At the r2SCAN level, La12Co6In in Im-3 shows a cell volume per atom of 27.9 A^3/atom.
At the r2SCAN level, TlLu(SeO4)2 in P-3m1 shows a cell volume per atom of 18.0 A^3/atom.
According to r2SCAN, Rb2TlAlO4 in I-4 has a hole effective mass in the ab plane of 7.3 m0.
At the r2SCAN level, Li2ReO3 in R-3c shows a B/G of 1.55, a longitudinal wave velocity of 6.40 km/s, a transverse sound velocity of 3.77 km/s, an average sound velocity of 4.18 km/s, a θ_D of 603 K and a κ_ph,min of 1.8 W/(m K).
According to r2SCAN shifted to the HSE06 gap, Ti2Co2BiSb in Pm has a calculated optical absorption onset relative to E_g of 0.60 eV, a photon energy at which the direct absorption coefficient reaches 10 μm⁻¹ of 2.00 eV, an optical absorption coefficient for vertical transitions at a wavelength of 589 nm of 34 per μm and a theoretical maximum power conversion efficiency of a 0.5 μm thick solar cell from direct absorption of 17.5 %.
According to r2SCAN+rVV10, (NH4)2PdCl6 in P2_1/c has a mean Bader basin volume V_Bader of N of 14.3 Å^3, a mean Bader basin volume V_Bader of H of 2.8 Å^3, a mean Bader basin volume V_Bader of Pd of 12.5 Å^3 and a mean Bader basin volume V_Bader of Cl of 27.6 Å^3.
At the r2SCAN level, Sc4FeBi in C2/c shows a magnetic moment per atom of 0.14 μ_B/atom.
At the r2SCAN level, NaLiGeF6 in P312 shows a ΔE_hull of 0.0 meV per atom, an atomization energy per atom of 4.26 eV/atom and a ρ_calc of 3.38 g cm⁻³.